Formula  Symmetry  System  Theory  Result
WLi2F6  P312  -  DFT (r2SCAN)  mass per unit volume 5.320 g/cc; mean nearest-neighbour distance 1.991 Å
SrMnIn3  Pm-3m  -1% uniaxial strain along [001]  DFT (r2SCAN)  mass per unit volume 5.975 g/cc; mean nearest-neighbour distance 2.775 Å; minimum first-shell coordination distance d_min of Sr 3.625 Å; distance from Sr to its farthest first-shell neighbor 3.643 Å; average lateral strain 0.011 %
Zn2BaRb2S4  C2/m  -  DFT (PBEsol)  mass per unit volume 3.716 g/cc; mean nearest-neighbour distance 2.628 Å; lattice parameter a 16.36 Å; unit cell dimension b 4.093 Å; unit-cell parameter c 8.468 Å; lattice angle β of the conventional cell 116.6 deg
ZrTaHf  I4mm  -  DFT (PBEsol)  mass per unit volume 12.35 g/cc; mean nearest-neighbour distance 2.909 Å; lattice parameter a 3.412 Å; unit-cell parameter c 10.41 Å; shortest interatomic distance involving Ta 2.907 Å
Co2FeB2  P4/mbm  -  DFT (PBEsol)  mass per unit volume 7.921 g/cc; mean nearest-neighbour distance 2.008 Å; lattice parameter a 5.275 Å; unit-cell parameter c 2.943 Å; average of the 6 shortest interatomic distances from the Co site 2.139 Å
Co4Fe4SiGe3  P-1  -  DFT (PBEsol)  mass per unit volume 8.697 g/cc; mean nearest-neighbour distance 2.357 Å; lattice parameter a 6.209 Å; unit cell dimension b 6.231 Å; unit-cell parameter c 8.132 Å
Nb8CuNi3Ga12  R-3m  -  DFT (r2SCAN)  mass per unit volume 8.620 g/cc; mean nearest-neighbour distance 2.587 Å; lattice parameter a 10.13 Å; unit-cell parameter c 11.82 Å; mean first-shell distance at the Ga site 2.641 Å
BaRhF6 (barium hexafluororhodate(IV))  R-3m  -  DFT (r2SCAN)  mass per unit volume 5.104 g/cc; mean nearest-neighbour distance 2.027 Å; lattice parameter a 7.455 Å; unit-cell parameter c 7.183 Å; average of the 6 shortest interatomic distances from the Rh site 1.920 Å
Ag8Ni  I4/mmm  -  DFT (PBEsol)  mass per unit volume 10.67 g/cc; mean nearest-neighbour distance 2.778 Å; lattice parameter a 8.502 Å; unit-cell parameter c 3.969 Å; average of the 12 shortest interatomic distances from the Ag site 2.830 Å
ZrV3S5Te3  P3m1  -  r2SCAN+D3(BJ)  mass per unit volume 5.136 g/cc; mean nearest-neighbour distance 2.506 Å; lattice parameter a 3.381 Å; unit-cell parameter c 25.71 Å; average of the 6 shortest interatomic distances from the V site 2.493 Å
Lu2Ba2S5  Ima2  -  DFT (r2SCAN)  mass per unit volume 4.917 g/cc; mean nearest-neighbour distance 2.692 Å; lattice parameter a 19.65 Å; unit cell dimension b 7.548 Å; unit-cell parameter c 7.148 Å; average of the 2 shortest interatomic distances from the S site 2.613 Å
Cu2Ta  Fd-3m  ε_biax = +1.6% in the (110) plane  DFT (r2SCAN)  mass per unit volume 12.44 g/cc; mean nearest-neighbour distance 2.553 Å; minimum first-shell coordination distance d_min of Cu 2.387 Å; distance from Cu to its farthest first-shell neighbor 2.468 Å; strain perpendicular to the (110) plane -1.714 %
C6H8P2O4  P21/c  -  r2SCAN+D3(BJ)  mass per unit volume 1.470 g/cc; mean nearest-neighbour distance 1.145 Å; lattice parameter a 3.854 Å; unit cell dimension b 7.243 Å; unit-cell parameter c 16.92 Å; lattice angle β of the conventional cell 99.63 deg
SnC2N4  Pn-3m  -  hybrid DFT (HSE06)  mass per unit volume 1.715 g/cc; mean nearest-neighbour distance 1.308 Å; lattice parameter a 7.274 Å; average of the 4 shortest interatomic distances from the Sn site 1.948 Å
B3NAs2  P3m1  -  DFT (r2SCAN)  mass per unit volume 4.848 g/cc; mean nearest-neighbour distance 1.831 Å; lattice parameter a 3.174 Å; unit-cell parameter c 15.41 Å; mean first-shell distance at the B site 1.922 Å
CdRhCo2C  P4/mmm  -  DFT (PBEsol)  mass per unit volume 9.793 g/cc; mean nearest-neighbour distance 2.087 Å; lattice parameter a 3.818 Å; unit-cell parameter c 4.015 Å; average of the 12 shortest interatomic distances from the Cd site 2.747 Å